First-principles data

crystal, space group, functional, result
KHf2(AsO4)3, "R-3c, #167", r²SCAN, potassium 3p occupation number per atom 6.0; occupied K 3p band centre relative to the VBM -10.95 eV; hafnium 5d occupation number per atom 1.7; occupied Hf 5d band centre relative to the VBM -3.34 eV; arsenic 4s occupation number per atom 0.5; occupied As 4s band centre relative to the VBM -8.33 eV
Sr2CaGaO, "P4/mmm, #123", r2SCAN+rVV10, λ_dip (reflectance) 440 nm; reflectance R(λ_dip) 35 %